Calculated properties

formula	system	method	remark	quadrupole coupling constant C_Q of ¹¹⁵In [MHz]	asymmetry parameter η of the electric field gradient tensor
low-density a-InGaZnO4 (ρ = 4.75 g/cm³)	In atom (with a share of the trapped electrons; neighbours O at 2.08, 2.11, 2.14 and 2.15 Å; nearest metal In at 2.96 Å; 1.88 Å from the defect) at an O vacancy (charge 0; the missing O was bonded to 3 In; nearest metals In at 1.7 Å, In at 1.9 Å, In at 2.0 Å, Zn at 3.1 Å and Zn at 3.4 Å)	LAK on r2SCAN geometries	such values missed their lab check, which had only other elements; a learned potential made the glass	113	0.67